Crystal, Case, Theory, Remark, Electron-impact ionisation rate coefficient for Maxwellian electrons at kT = 2 eV [m³/s], Electron-impact ionisation rate coefficient for Maxwellian electrons at kT = 3 eV [m³/s], Electron-impact ionisation rate coefficient for Maxwellian electrons at kT = 5 eV [m³/s], Electron-impact ionisation rate coefficient for Maxwellian electrons at kT = 10 eV [m³/s]
gaseous PFCl2, name: dichlorofluorophosphine, binary-encounter-Bethe (BEB) theory on G0W0 levels//ωB97X-D3(BJ), not checked against measurements, 1.6e-16, 1.6e-15, 1.2e-14, 6.8e-14